HSE06 gives near-interface trivalent silicon (two Si back bonds, one O back bond), HfO2/SiO2 bilayer on Si(001) (0.5 Å into the Si from interface 4, the lower (001) face of Si against SiO2, total charge 0, reaction: Si-H + H2S → Si-SH + H2) (remark: one path at one site in one model; the products have a lower arrangement; not checked against measurements) an energy of the reaction end point, taking the isolated charge-neutral passivated site plus H2S(g) as zero of 0.28 eV.